Computed values

crystal & system & method & remark & transition level above valence band of Si0.75Ge0.25 (+1/-1) [eV] \\
\hline
interstitial H near the interface of nitrided SiO2 on Si0.75Ge0.25(110) strained to Si & 5.1 Å into the amorphous SiO2 from interface 2, bonded to 1 O at charge +1, bonded to 1 Si at charge -1 & TASK & one site in one model; its depth differs with its charge; the same calculation in HSE06 missed its lab check & 0.08 \\